ωB97X-D3(BJ) run on the transition state of the gas-phase abstraction MoF6 + H → MoF5 + HF, doublet path finished: length of the Mo-F bond being cleaved = 1.87 Å, MBO of the breaking Mo–F bond = 0.80, bond-forming H···F distance = 1.63 Å, Mayer's bond order for the nascent hydrogen-fluorine bond = 0.10
transition-state theory on optB88-vdW//r2SCAN+rVV10 (no better than guessing on published processes) run on bare Ru(0001) versus amorphous TiO2 with 4.1 OH per nm², initial uptake of bis(ethylcyclopentadienyl)ruthenium after the inhibitor (dimethylamino)trimethylsilane (100 Pa; a layer with a one-molecule gap in each cell wherever it stays), precursor at 10 Pa (remark: r2SCAN+rVV10 missed its lab check on sticking probabilities; first steps on ideal surfaces, not a film's selectivity; one patch of a glass that a learned potential made; this approach missed its lab check on selectivity; uptake on Ru(0001) may be too high; uptake on TiO2 may be too low) finished: log10 of the uptake rate ratio of Ru(0001) to TiO₂ at 150 °C = 15.5, log10 of the uptake rate ratio of Ru(0001) to TiO₂ at 250 °C = 13.5, log10 of the uptake rate ratio of Ru(0001) to TiO₂ at 350 °C = 12.2
ωB97M-V//r2SCAN+rVV10 run on amorphous HfO2 with 6.7 OH per nm², reaction O-H* + Hf(NMe2)4 → O-Hf(NMe2)3* + HNMe2 (Hf(NMe2)4 = tetrakis(dimethylamido)hafnium) at a full inhibitor layer of acetylacetone (enol) (bound by Hacac + OH* → C5H7O2* + H2O; 3.3 per nm²), less one molecule per cell,, 1.19 nm² cell (remark: not checked against measurements; a surface atom is drawn up, over an unknown barrier; an unconfirmed saddle; one patch of a glass that a learned potential made) finished: TS energy relative to separated reactants = 0.70 eV, Ea from the adsorbed state = 1.56 eV, change in transition-state energy on inhibition, inhibited minus uninhibited, most favourable site on each surface = 2.83 eV
LAK on r2SCAN geometries run on a-InGaZnO₄ obtained at a quenching rate of 3 K ps⁻¹, O atom (bonded to 2 In, 1 Ga and 1 Zn; 3.65 Å from the defect) at an O vacancy holding one H (charge +1; as H on metal; the missing O was bonded to 1 Ga and 3 Zn; nearest metals Ga at 1.8 Å, Zn at 1.9 Å, Zn at 2.9 Å, Zn at 3.1 Å and Ga at 3.3 Å) (remark: such values missed their lab check; a learned potential made the glass; includes a lasting rearrangement of the glass) finished: ¹⁷O C_Q = 2.05 MHz
DFT (LDA) run on polar orthorhombic (Pca21) HfO2 with Sc on 12.5% of the cation sites and compensating vacancies on 3.12% of the O sites, (001) film at +2% biaxial strain, one quasi-random Hf28Sc4O62 cell, single domain, axis 1 the long one and 3 along the polarization as counted from fluorite (remark: not checked against measurements) finished: clamped-film piezoelectric coefficient d33,f along the film normal = -4.02 pm/V
r2SCAN-D4//ωB97X-D3(BJ) run on Cu(CO) + Cl⁻ channel of DEA to gaseous CuCl(CO) (remark: not checked against measurements) finished: minimum energy thermochemically required for the reaction at 0 K = 1.51 eV
PBEsol ΔSCF on r2SCAN+rVV10 geometries run on 0.25 ML O(hcp)/Ru(0001)-(2×2), surface Ru atom (bonded to H and 9 Ru, and to C of the adsorbate; 1.2 Å below the adsorbate-free surface's top heavy atom) beside the adsorbed product of the step Ru(EtCp)2 → C14H17Ru* + H* (Ru(EtCp)2 dissociates at a C-H bond of an ethyl's CH3), coverage 0.99 × 10¹⁴ cm⁻² (remark: its lab check passed, but had no case like this; the product may have lower forms) finished: Ru 3d5/2 core-electron binding energy (CEBE) from EF on a scale anchored to one measured line = 279.64 eV, binding energy offset of the ruthenium 3d5/2 photoemission peak from the substrate's own peak = -0.36 eV
optB88-vdW//rev-vdW-DF2 run on O(ads) on Rh(111) with an existing CO coverage of 5.7 nm⁻², periodic surface cell of 1.57 square nanometres (remark: the same calculation in rev-vdW-DF2 missed its lab check on clean surfaces; the clean surface's cell may differ in width) finished: adsorption energy relative to that on the clean surface (positive = destabilized) = 0.20 eV
HSE06-D3(BJ)//r2SCAN+rVV10 run on amorphous Si₃N₄ with 4.3 NH₂ and 4.3 NH per 100 Å² of surface, reaction [C2H3O2]* + HfCl4 → Cl* + [C2H3O2]HfCl3 at a full inhibitor layer of acetic acid (bound by AcOH + NH2* → C2H3O2* + NH3; 4.3 per nm²), less one molecule per cell,, 1.16 nm² periodic slab model (remark: not checked against measurements; its edge-sharing tetrahedra may be unusually reactive; one patch of a glass that a learned potential made; the slab has a lower form) finished: TS energy relative to separated reactants = 0.18 eV, Ea from the adsorbed state = 2.40 eV, ΔE_rxn (separated reactants → adsorbed products) = -1.38 eV, overall reaction energy, separated reactants to separated products = 0.01 eV
RPBE on r2SCAN+rVV10 geometries run on Hf/1T-SnS₂ monolayer with one upper-face S monovacancy (one Hf atom, no substrate) (remark: not checked against measurements; may not be converged; a trap on the path costs more to leave; from below, a trap on the path costs more to leave; the highest hop lies on one face, not in the crossing) finished: energy barrier for penetration through the sheet from above, measured from the landing site = 0.55 eV, activation energy for passing through the sheet from below, starting from the landing site = 1.43 eV
transition-state theory with Eckart tunneling on ωB97M-V//ωB97X-D3(BJ) (ωB97X-V for some structures) run on gas-phase reaction MoO2Br2 + Si(CH3)(OSiH3)3 → MoO(OSi(OSiH3)3)(CH3)Br2, second reactant: a molecular model of a methyl; surface modeled: a low-k organosilicate (remark: not checked against measurements; another of the model's groups binds in the highest saddle, which may lie too low) finished: log10(k∞/cm³ molecule⁻¹ s⁻¹) at 100 °C = -36.1, log10(k∞/cm³ molecule⁻¹ s⁻¹) at 200 °C = -32.1, log10(k∞/cm³ molecule⁻¹ s⁻¹) at 300 °C = -29.5, log10(k∞/cm³ molecule⁻¹ s⁻¹) at 400 °C = -27.6
DD-r2SCAN run on silicon (Si), substitutional Zn (ZnSi), total spin moment of 1 μB in the -1 charge state and 0 μB in the -2 charge state (remark: the carrier changes its orbital on the way; this level is far from its measurements; such barriers missed their lab check, and real ones can be far lower) finished: Eb,n (classical, CC diagram, q = -1 before capture) = 0.19 eV, Marcus-theory energy barrier to electron capture, initial charge -1 = 0.31 eV, ΔEb for h⁺ capture (Marcus), initial charge state -2 = 0.52 eV
DFT-r2SCAN run on HfZrO4 in Pc, W on Hf's site, net spin 3 μB at charge -1 and 2 μB at charge -2 (remark: one charge is never the lowest (negative U); such energies were too low in their lab check) finished: vertical photoionization energy for electron emission from charge state -2 = 1.49 eV
r2SCAN+rVV10 run on methylated amorphous SiO2 (a model of SiOCH), with 2.8 Si-CH3 and 1.4 OH per nm², MoOF4 adsorbed, 1.45 nm² cell (remark: one patch of a glass that a learned potential made; the slab may have a lower form) finished: adsorption-induced dipole moment per cell, positive if its positive end points away from the surface = -0.21 e Å, zero-point energy correction to the adsorption energy = 0.03 eV, harmonic entropy change of adsorption, ΔS_ads(250 °C, 1 bar) = -174 J/(mol K)
DFT-HSE06 run on α-Al2O3 in R-3c, Si on Al's site next to a vacancy of Al, in its lowest form at each charge (remark: the supercell may bias an open shell's anisotropy; not checked against measurements) finished: slope of defect formation energy vs. (001) biaxial tensile strain, charge state -1, Fermi level at VBM = 14 meV/%, strain sensitivity of the defect formation energy under [100] uniaxial tensile stress, signed minimum over orientations (q = -1, Fermi level at VBM) = -7 meV/%, maximum strain derivative of the defect formation energy over orientations, uniaxial tension along [100], charge state -1, Fermi level at the VBM = 17 meV/%
CCSD(T)//ωB97X-D3(BJ) run on the gas-phase ion-pair formation e⁻ + Sb(SH)3 → Sb(SH)2⁺ + SH⁻ + e⁻ (remark: not checked against measurements) finished: minimum energy thermochemically required for the reaction at 0 K = 7.56 eV
RPBE-D3//r2SCAN+rVV10 run on SF₆ on Si₀.₅Ge₀.₅(100)-(2×1):H, one H on every dimer atom, undissociated, 0.82 molecules/nm² (remark: not checked against measurements; one random arrangement of the alloy; at best metastable, as a reacted form is lower in r2SCAN+rVV10) finished: E_slab+ads − E_slab − E_ads,free = -0.19 eV
r2SCAN+rVV10 with HSE06 band edges run on 2H-tungsten disulfide in P6₃/mmc, no. 194, B incorporated on the W sublattice (BW), dopant-favourable growth limit, (Δμ_B, Δμ_W) = (-0.75, -2.15) eV with respect to the elements (remark: not checked against measurements) finished: defect formation energy ΔHD,q (q = +1, EF = EV) = 4.05 eV, defect formation energy ΔHD,q (q = 0, EF = EV) = 4.00 eV, defect formation energy ΔHD,q (q = -1, EF = EV) = 4.45 eV, defect formation energy ΔHD,q (q = -2, EF = EV) = 5.58 eV, ΔHf (EF = E_VBM + Eg/2) = 3.66 eV
PW6B95-D3(BJ)//ωB97X-D3(BJ) run on formation of SiH₃ and HI from SiH₃I and a free H atom via gas-phase abstraction finished: ΔH_rxn at 298 K = 14.6 kJ/mol
RPBE run on Al_4/NiAl(110) (clean surface), putative global minimum, unreacted with the surface (remark: the same calculation in r2SCAN+rVV10 missed its lab check; a larger cell may hold a lower, longer shape) finished: Eb = [n E_adatom/slab − E_cluster/slab − (n − 1) E_slab]/n = 0.29 eV, energy required to detach a single atom from the cluster onto the bare surface as an isolated adatom = 0.45 eV, energy per metal atom referenced to the bulk phase of the metal = 0.08 eV, E_bind per atom, free-atom reference (positive = stable) = 3.08 eV, E_2 + E_2 − EN (adsorbed clusters, N the total number of atoms) = 0.46 eV
DFT-r2SCAN run on amorphous multicomponent oxide with In, Ga and Zn cations in a mole ratio of 5:1:6, O atom (bonded to 3 In and 1 Zn; 2.79 Å from the defect) at interstitial H (charge -1; as H on metal; nearest metals Zn at 1.7 Å, Zn at 1.7 Å, Ga at 2.8 Å, Zn at 3.0 Å and In at 3.1 Å) (remark: not checked against measurements; a learned potential made the glass; usually not the lowest form at this charge; without the cell's charged background, about 0.2 eV higher per unit of positive charge; with the core hole its sign may differ) finished: initial-state O 1s core-level binding energy shift relative to the O average in the defect-free film = 0.04 eV, initial-state chemical shift of the O 1s XPS binding energy from the same atom's defect-free value = -0.28 eV
r2SCAN+rVV10 run on tetragonal (P42/nmc) ZrO2 with Sr on 6.25% of the cation sites and Mo on 6.25% of the cation sites, stress-free, one quasi-random Zr28Sr2Mo2O64 cell (remark: this method missed its lab check) finished: average clamped static dielectric constant = 36.8, lowest principal clamped static permittivity ε^S = 23.6, intermediate principal clamped static permittivity ε^S = 41.1, largest principal static dielectric constant at fixed strain = 45.8
HSE06 on r2SCAN+rVV10 geometries run on O in place of N at the 180° domain wall on (10-10) in wurtzite AlN, the zigzag inversion boundary IDB*, charge +1, one defect per 93 Å² of wall, wall moving held flat (remark: not checked against measurements) finished: barrier to domain-wall motion in the defect-free reference, same wall area = 3.071 eV
r2SCAN+rVV10 run on clean (111) surface of copper, SiH2I2 adsorbed on a full inhibitor layer of aniline (bound by aniline → C6H6N* + ½ H2; 5.4 per nm²), 1.48 nm² periodic slab model (remark: not checked against measurements) finished: E_ads of the molecule (negative = bound) = -0.30 eV